Simulation summary

bare cubic-phase TaN(100) with a distortion, butanal adsorbed, 1.54 nm² cell by r2SCAN+rVV10 (remark: a bond of the adsorbed molecule is much longer than in the gas; its electronic state is in doubt; the ideal slab's distortion is peculiar to this cell) => shortest distance from the molecule's O to the surface's Ta 1.91 Å, shortest distance from the molecule's C to the surface's Ta 2.27 Å, elongation of the molecule's most stretched C-O bond on adsorption 21 %, net Bader charge of the adsorbed molecule -1.06 e